Simulation summary

Calculations on cubic Ag₃Fe (Pm3̄m, No. 221) with LDA (remark: not the ground state) yield an energy of formation of 0.42 eV/atom.
Calculations on rhombohedral CrLaSe₃ (R3̄, No. 148) with r2SCAN+rVV10 (remark: doubtful: it includes the strain energy of another functional's geometry) yield an energy of formation of -1.50 eV/atom.